Simulation summary

We ran MACE-MPA-0 (machine-learned potential) on NaAgBaFeV2O8 in #156 (remark: doubtful: the cell and its end members may not have kept one structure) and found that its energy of mixing from Na2BaFeV2O8 and Ag2BaFeV2O8 in the P-3m1 structure is 1.689 meV/atom.